{"formula": "sapphire (Al2O3)", "case": "Cl_O–C_O complex, charge +1, atom: Al with 3 O at 1.74 to 1.80 Å, 1 C at 2.03 Å and 1 Cl at 2.16 Å, 2.0 Å from the defect", "xc": "r2SCAN", "ground-state Bader charge of Al [e]": 2.46, "change in Al Bader charge relative to the perfect crystal [e]": -0.05}